Simulation summary

With DFT-r2SCAN, we obtain for volume diffusion of phosphorus in molybdenum (remark: this method missed its lab check) an E_m of the substitutional P–Mo vacancy pair of 1.37 eV and a migration barrier of the P interstitial or interstitialcy of 0.38 eV.